Task: estimate the r2SCAN result for CaPtSr [Pnma].
Answer: g(E_F) 0.29 per eV per atom